DFT results

Q: What does r2SCAN ΔSCF on r2SCAN+rVV10 geometries give for an F atom (in F3S; bonded to S; F-S 1.55 Å; one of 2 alike) of reacted SF6 (split into F3S (on O) and 3 × F (on Mo)) on Mo(110) with one threefold-site O atom per two top-layer Mo atoms (2×1 periodicity) (coverage 0.89 × 10¹⁴ cm⁻²) (remark: not checked against measurements; other products may be lower)?
A: The core-level F 1s binding-energy shift (relative to F bonded to S in gaseous SF6, after adding the adsorbate-free surface's work function) is -2.44 eV, the initial-state part of the F 1s shift (relative to F bonded to S in gaseous SF6, after adding the adsorbate-free surface's work function) is 1.10 eV and the final-state (screening) part of the F 1s shift (relative to F bonded to S in gaseous SF6, after adding the adsorbate-free surface's work function) is -3.54 eV.

Q: What does r²SCAN give for a metal with a share of the trapped electrons at interstitial H (charge -1; with two electrons trapped on metals) in amorphous InGaZnO_x (In/Ga/Zn molar ratio 4/2/3) (remark: such values missed their lab check, which had only other elements; a learned potential made the glass; most sites may ionize in a larger cell; some sites include a lasting rearrangement of the glass; most sites are probably less stable than at charge +1)?
A: The size of the quadrupole coupling C_Q of ¹¹⁵In (mean over the 5 sites where it's bonded to 5 O) is 135 MHz.

Q: What does optB86b-vdW give for a bilayer of α-In2Se3 (fourfold side up) on α-In2Se3 (fourfold side down) sliding from AbBcA BaCcB to AbBcA CbAaC stacking (at -2% biaxial strain, sites lettered from the bottom, anions in capitals) (remark: not checked against measurements; a layer's own planes slip at some shifts, so it may keep its form only by symmetry; sensitive to the choice of valence shells; a change to the β form may be easier than sliding)?
A: The sliding barrier is 20.89 meV per unit cell and the sliding barrier per area is 1.533 meV/Å².

Task: estimate the ωB97M-V//ωB97X-D3(BJ) result for the Cl⁻ + RuBr⁺ ion-pair channel of gas-phase RuClBr under electron impact (remark: not checked against measurements).
Answer: thermochemical threshold energy at 0 K 8.38 eV

Q: What does LC-ωPBE-D3(BJ)/SMD//B3LYP-D4 with no outer waters give for the aqueous conversion of [SbCl2(OH)(H2O)] (seesaw, singlet) to [SbCl2(OH)(H2O)2] (square pyramidal, singlet) (mass-balanced with liquid-phase water) (remark: not checked against measurements)?
A: The standard Gibbs energy change at 25 °C is 12.0 kJ/mol.

Q: What does CCSD(T)//ωB97X-D3(BJ) give for e + AsH₂I → H + AsHI+ + 2e (dissociative ionization, gas phase) (remark: not checked against measurements)?
A: The thermochemical threshold energy at 0 K is 11.34 eV.

Task: estimate the r2SCAN+rVV10 result for polar orthorhombic (Pca21) Hf0.5Zr0.5O2 with Ce on 6.25% of the cation sites (stress-free, one quasi-random Hf15Zr15Ce2O64 cell) (remark: not checked against measurements).
Answer: calculated band gap (counting any defect levels) 2.38 eV

Q: What does r2SCAN+rVV10 give for wurtzite ZnO co-doped with Li (25% of cation sites) and Ga (25% of cation sites) (zero pressure, one Zn₂₄Li₁₂Ga₁₂O₄₈ SQS)?
A: The mean Born effective charge of O (perpendicular to c) is -1.94 e and the mean Born effective charge of O (along c) is -2.01 e.

Task: estimate the PBE0-D3(BJ)//ωB97X-D3(BJ) result for GaF₃ + HCOOH → Ga(HCOO)F₂ + HF (gas-phase protonolysis).
Answer: reaction enthalpy at 298 K -48.1 kJ/mol

Task: estimate the ωB97M-V/SMD//B3LYP-D4 result for the second transition state in the aqueous oxidation of the Si-Si bond of Si(OH)-Si under the dimer of a nine-atom cage cut from Si(100) and capped with H (a cluster model of silicon) by HO2⁻ (3 further explicit waters, etchant at 1 mol/L, multistep oxidation; at this point: Si-O forms, Si-Si breaks, O-O breaks and H transfer).
Answer: Si-Si Wiberg bond order (bond to the leaving group) 0.62, intrinsic atomic orbital charge on the central Si 0.84 e and intrinsic atomic orbital charge on the leaving Si 0.09 e

Q: What does r2SCAN+rVV10 give for the reaction Si-CH3 + NH3 → Si-NH2 + CH4 of one molecule with one Si-CH3 bond in Si₂₇C₁₈O₄₅H₅₄ supercell representing low-k OSG (SiCOH) with 2 terminal methyls per 3 Si (site selected as typical, Si–C distance 1.84 Å, first shell of 3 O and 1 C for the attacked Si, 3 H and 1 Si for the leaving C, Si–C–neighbor angles 109°, 110°, 113°) (remark: this method missed its lab check on reaction energies; the glass is a bond-switching model)?
A: The free energy of reaction (each gas at 1 bar, with the by-product removed to the gas, 25 °C) is -0.69 eV, the free energy of reaction (each gas at 1 bar, with the by-product removed to the gas, 400 °C) is -0.65 eV and the free energy of reaction (each gas at 1 bar, with the by-product removed to the gas, 900 °C) is -0.59 eV.

Task: estimate the r2SCAN+rVV10 result for a single Ru adatom at a close-packed step of Ta(110) (remark: this method missed its lab check on metal adatoms; the program warned about an electronic state; the slab's magnetism may be an artefact).
Answer: adsorption energy at the step's foot, from the free atom (negative if bound) -7.487 eV

Task: estimate the rev-vdW-DF2 result for CH₂CH* → CH₂* + CH* on the Ni/Si-terminated NiSi(010) surface (b < a < c) (remark: this method missed its lab check; the surface itself rearranges; the barrier may be too low, as DFT didn't follow the whole path).
Answer: activation barrier from the adsorbed reactant 1.42 eV

Task: estimate the r2SCAN+rVV10 on rescaled rev-vdW-DF2 geometries result for O-doped stepped Ru(101̄5) (one substitutional dopant in the top plane) (O moves off-site on relaxation) (remark: the same calculation in rev-vdW-DF2 missed its lab check on pure metals).
Answer: substitution energy (O taken from gaseous H2O minus H2, Ru returned to solid Ru) 0.19 eV and segregation energy (from the like site 3.9 Å deep, negative if this site is favored) -3.51 eV

Q: What does r2SCAN on HSE06 geometries give for a Siᵢ center in beta-trisilicon tetranitride [P6₃/m, no. 176] (charge -3, spin 1/2, about C3h symmetry, nucleus: N with 3 Si at 1.70 to 1.81 Å, 3.01 Å from the atom with the most spin, mean of 6 alike)?
A: The quadrupole coupling eQVzz/h of ¹⁴N is -2.35 MHz and the net spin on the atom (in its Voronoi cell) is 0.035 electrons.

Q: What does PBEsol ΔSCF on r2SCAN+rVV10 geometries give for an Al atom (bonded to 2 C and Cl, and to Co of the surface) of intact adsorbed AlMe2Cl on CoSi₂(111) (bare, Si-Co-Si termination) (coverage 0.91 × 10¹⁴ cm⁻²) (remark: its lab check passed, but had no case like this; its calibration, in a metal, may not carry over; at best metastable, as a reacted form is lower)?
A: The core-level Al 2p3/2 binding energy (from the Fermi level, calibrated to one measured line) is 72.50 eV.

Task: estimate the r2SCAN+rVV10 result for MeOH adsorbed on amorphous Al2O3 with 7.2 OH per nm² (coverage 0.90 per nm², intact) (remark: one small patch, and a learned potential made the glass; the surface is metastable, as it has a lower form).
Answer: net Bader charge on the adsorbate 0.00 e and vacuum level shift on adsorption -0.65 eV

Q: What does ωB97M-V//r2SCAN+rVV10 give for HI adsorbed on hydroxylated m-HfO₂(1̄11), 2.3 terminal + 2.3 bridging OH nm⁻² (associative (non-dissociative) adsorption at 0.76 nm⁻²) (remark: not checked against measurements; at best metastable, as a reacted form is lower in r2SCAN+rVV10)?
A: The adsorption energy (negative if bound) is -0.58 eV.

Q: What does r2SCAN+rVV10 give for a rearranged F-bearing amorphous SiO₂ surface in which 1.4 O atoms per nm² have each been replaced by 2 F (1.45 nm² slab cell) (remark: from a provisional projection; one patch of a glass that a learned potential made)?
A: The mean ICOHP of the intact back bonds to O before the modification (surface Si bonded to 1 F of the added atoms) is -8.99 eV and the mean ICOHP of the intact back bonds to O after the modification (surface Si bonded to 1 F of the added atoms) is -9.15 eV.

Q: What does harmonic transition-state theory on rev-vdW-DF2 give for the reaction IrCl₃* + Zn* → IrCl₂* + ZnCl* on the Ir(111) surface (remark: this method missed its lab check on barriers; the saddle is only one stage's, and another may be higher; DFT didn't follow the whole path)?
A: The log10 of the forward rate constant in s⁻¹ (200 °C, per site at unit coverages) is 11.8, the log10 of the forward rate constant in s⁻¹ (300 °C, per site at unit coverages) is 11.9 and the log10 of the forward rate constant in s⁻¹ (400 °C, per site at unit coverages) is 12.0.

Q: What does rev-vdW-DF2 give for the reaction tmeda* → CH3N(CH3)CH2CHN(CH3)CH3* + H* on Si-terminated NiSi2(111) (tmeda: tetramethylethylenediamine) (remark: not checked against measurements)?
A: The reaction energy (each species adsorbed separately) is 0.23 eV.

Task: estimate the ωB97M(2)//PBE0-D3(BJ) result for the gas-phase reaction ZrI4 + H2S → ZrI3(SH) + HI (remark: not checked against measurements).
Answer: reaction enthalpy at 298 K 58.4 kJ/mol

Task: estimate the DD-PBE0 result for a single N-for-O substitution in an amorphous oxide with cation composition In:Ga:Zn = 1:3:2 (O site originally coordinated by two Ga at 1.84 and 1.85 Å and one Zn at 1.99 Å) (remark: a learned potential made the glass; not checked against measurements, and a related check on crystals missed; one site in one model).
Answer: reaction energy of filling the O vacancy (negative if favourable) (from ½N2, charge 0 when empty and -1 when filled, Fermi level at the conduction band minimum) -0.57 eV and reaction energy of filling the O vacancy (negative if favourable) (from ½N2, charge +2 when empty and -1 when filled, Fermi level at the conduction band minimum) -2.52 eV

Task: estimate the rev-vdW-DF2 result for SiI₃CH₃ adsorbed on the Si-terminated C54 TiSi₂(111) surface (remark: this method missed its lab check on binding energies).
Answer: harmonic free energy of adsorption at 10 Pa (200 °C) 0.67 eV, harmonic free energy of adsorption at 10 Pa (300 °C) 0.93 eV and harmonic free energy of adsorption at 10 Pa (400 °C) 1.20 eV

Q: What does ωB97M-V/SMD//B3LYP-D4 give for intermediate IM2 in the attack of H₃PO₄ on Si(OSiH₃)₂F-OSiH₃ (a molecular model of SiO₂) leading to Si–O cleavage in water (3 further explicit waters, etchant at 1 mol/L, associative path; at this point: adduct)?
A: The Si-O Wiberg bond order (bond to the leaving group) is 0.36, the intrinsic atomic orbital charge on the central Si is 1.93 e and the intrinsic atomic orbital charge on the leaving O is -0.85 e.

Task: estimate the transition-state theory on RPBE//r2SCAN+rVV10 result for the reaction SiH2Cl2(g) → SiHCl2* + H* (dissociative adsorption) at the two atoms of one dimer (bare Si and bare Si) on clean strained-Si (001) surface (2×1, −1.5% in-plane strain) (in-plane supercell area 2.29 nm²) (remark: r2SCAN+rVV10 missed its lab check on barriers).
Answer: log10 of the rate of crossing the barrier in s⁻¹ (from the gas at 1 Torr, per free site, 400 °C) -2.2, log10 of the rate of crossing the barrier in s⁻¹ (from the gas at 1 Torr, per free site, 600 °C) -1.4, log10 of the rate of crossing the barrier in s⁻¹ (from the gas at 1 Torr, per free site, 800 °C) -0.8 and log10 of the rate of crossing the barrier in s⁻¹ (from the gas at 1 Torr, per free site, 1000 °C) -0.4

Q: What does r2SCAN+rVV10 give for Ta single atom on defective free-standing 1H-WSe₂ monolayer with a four-atom vacancy (1 W + 3 neighbouring Se) cut from the upper side (remark: not checked against measurements; leaving the opening costs more)?
A: The barrier to pass through the sheet from where it lands (from above) is 0.06 eV and the barrier to pass through the sheet from where it lands (from below) is 0.56 eV.

Task: estimate the r2SCAN+rVV10 result for zinc blende Al0.75Sc0.25N with La on 8.33% of the cation sites (stress-free, one quasi-random Al32Sc12La4N48 cell).
Answer: effective coordination number of Al 4.0, mean bond length of Al 1.918 Å, effective coordination number of Sc 4.0, mean bond length of Sc 2.078 Å, effective coordination number of La 4.0 and mean bond length of La 2.329 Å

Task: estimate the PBE0-D3(BJ) result for gaseous ReF6 (remark: spin-orbit coupling is treated only roughly).
Answer: dipole moment 0.00 D, HOMO energy -8.78 eV, calculated HOMO-LUMO gap 2.84 eV, zero-point energy 34.8 kJ/mol, standard entropy at 298 K 370 J/(mol K) and harmonic wavenumber of the strongest infrared band 731 cm-1

Task: estimate the r2SCAN-D4//ωB97X-D3(BJ) result for the dissociative attachment process e + MgH₂ → H⁻ + MgH in the gas phase (remark: not checked against measurements).
Answer: thermochemical threshold energy at 0 K 2.16 eV

Q: What does RPBE//rev-vdW-DF2 give for the reaction SiClN(CH3)2* → N(CH3)2* + SiCl* on Co/Si-terminated CoSi(100) (remark: not checked against measurements)?
A: The reaction energy (each species adsorbed separately) is 0.18 eV.

Task: estimate the r2SCAN + defect scattering theory result for a Fe_Al center in ruthenium monoaluminide [Pm3̄m, no. 221] (remark: not checked against measurements).
Answer: residual resistivity in the dilute limit 5.63 μΩ cm per at.%